First-principles data

1. α-cristobalite SiO2(101) surface with 4.9 single silanol groups per nm², C atom (in C7H9MgO3; bonded to H, 2 C and Mg) of the adsorbed product of the step O-Mg(EtCp)* + O3 → O-Mg(EtCpO3)* (earlier: Mg(EtCp)2 binds at O-H and loses EtCp as EtCpH), surface coverage 0.61 nm⁻²: r²SCAN on r²SCAN+rVV10 geometries (remark: the product may have lower forms) Q_Bader of C (ground state) -0.37 e, Bader atomic charge q(C) in the core-hole final state, hole charge counted -1.24 e, ΔN_Bader of the adsorbate (core-hole state minus ground state, overestimates charge transfer) 0.10
2. a W vacancy near the interface of amorphous HfO2 on monolayer WSe2, 3.2 Å into the monolayer WSe2 from interface 1, at a site bonded to 6 Se: HSE06+D3(BJ) (remark: one site in one model; shallow levels aren't counted; the carrier is trapped on other atoms nearby; the defect moves or rebonds away from this site; a broken-symmetry spin state) equilibrium charge state at E_F = E_VBM of monolayer WSe2 2 e, energetically favored charge state for a Fermi energy at the bottom of the conduction band of single-layer WSe2 -4 e
3. Ge diffusion along the (10-12)[1-210] symmetric tilt grain boundary in hcp Ru: RPBE (remark: the same calculation in r2SCAN missed its lab check) segregation energy referenced to the solute's lowest-energy site in bulk Ru (negative values favor segregation) -0.75 eV
4. SiO2 layer on the (1-100) surface of GaN, Ga atom (bonded to 3 N at 1.97 to 2.07 Å and 1 Ga at 2.65 Å; 1.9 Å from the defect's centre; 4.5 Å into the GaN from the interface) (the lower in binding energy of 2 such) at an N vacancy (charge -1; 3.4 Å into the GaN from the interface) in a stack: HSE06 ΔSCF (remark: atoms' shifts narrowly missed their lab check; one small model of the interface) E_B(Ga 2p) − ⟨E_B⟩(Ga 2p inside defect-free GaN) -0.91 eV
5. MoC (molybdenum monocarbide) in P-6m2, #187, Mn diffusing by the vacancy mechanism, on the Mo sublattice, in a pair with one Mo vacancy: PBEsol on r²SCAN geometries (remark: not checked against measurements; activation energies built on it missed their lab check) migration energy in the (001) plane 3.31 eV, upper bound on the 3D migration barrier 3.55 eV, peak energy of the highest impurity–vacancy exchange step, measured from the most strongly bound impurity–vacancy pair 2.93 eV
6. amorphous 2:1:3 indium-gallium-zinc oxide, O atom (bonded to 1 In and 2 Ga; 2.95 Å from the defect) at an O vacancy (charge 0; the missing O was bonded to 1 In and 3 Zn; nearest metals In at 1.4 Å, Zn at 1.9 Å, Zn at 2.0 Å, Zn at 2.2 Å and Zn at 3.2 Å): r2SCAN meta-GGA (remark: not checked against measurements; a learned potential made the glass; with the core hole its sign may differ) initial-state O 1s core-level shift (CLS) from the mean O binding energy in the defect-free film 0.07 eV, initial-state O 1s core-level binding energy shift relative to the same atom in the defect-free structure -0.20 eV
7. a-InZnO (In:Zn = 1:5), 11 O atoms (those within 4 Å of the defect) at interstitial H (charge -1; as H on metal; nearest metals Zn at 1.6 Å, Zn at 1.8 Å, Zn at 2.2 Å, Zn at 3.3 Å and Zn at 3.3 Å): r2SCAN meta-GGA (remark: not checked against measurements; a learned potential made the glass; usually not the lowest form at this charge; includes a lasting rearrangement of the glass; without the cell's charged background, about 0.2 eV higher per unit of positive charge) mean initial-state ΔE_B(O 1s) relative to the same atoms with no defect -0.09 eV
8. clean InAs(001) beta2(2x4), reaction CCl4(g) → CCl3* + Cl* (dissociative adsorption; CCl3 goes to the As atom and Cl to the In atom) at a threefold atom at the trench's edge and the dimer atom that it bears (bare In and bare As), surface supercell of 2.96 nm²: transition-state theory on RPBE//r²SCAN+rVV10 (remark: r2SCAN+rVV10 missed its lab check on barriers; its electronic state is in doubt) log₁₀ of the rate of crossing the barrier from the gas, per free site, in s⁻¹, at p = 1 Torr and T = 400 °C -2.8, log₁₀ of the rate of crossing the barrier from the gas, per free site, in s⁻¹, at p = 1 Torr and T = 550 °C -1.8, log₁₀ of the rate of crossing the barrier from the gas, per free site, in s⁻¹, at p = 1 Torr and T = 700 °C -1.0
9. ZrO2 in the monoclinic P21/c phase, Y substituting on 6.25% of cation sites and H on 3.12% of anion sites, 0 GPa, Zr30Y2O62H2 quasirandom supercell, single configuration: r²SCAN+rVV10 (remark: not checked against measurements) ΔE relative to the polar Pca2_1 phase -27.3 meV per formula unit
10. polar orthorhombic (Pca21) ZrO2 with N on 3.12% of the anion sites and compensating vacancies on 1.56% of the O sites, coherent with the polar phase's (001) plane at 0% biaxial strain, in its own energetically preferred orientation, Zr32O61N2 simulation cell: r2SCAN meta-GGA (remark: not checked against measurements) calculated band-gap energy (counting any defect levels) 3.72 eV
11. Al on Si's site with added H near the interface of nitrided SiO2 on the polar faces of 4H-SiC, 0.5 Å into 4H-SiC from interface 1, Si face (0001) of 4H-SiC against nitrided SiO2: r2SCAN meta-GGA (remark: one site in one model; shallow levels aren't counted; its depth differs with its charge) most stable defect charge state at the valence-band edge of 4H-SiC 0.00 e, q at E_F = E_CBM (4H-SiC) -2 e
12. TiSi2 (titanium disilicide) in Fddd, #70, freestanding [001]-oriented nanowire, 0.43 nm in diameter,, crystal axes a, b, c in increasing length, each repeating unit containing 9 atoms as Ti3Si6: RPBE on rescaled r²SCAN geometries (remark: not checked against measurements; partly reconstructed from the ideal cut) energy per atom relative to the bulk crystal at 0 K 1.315 eV atom⁻¹, (E − E_bulk)/A at 0 K (A the nominal surface area) 1.60 J m⁻²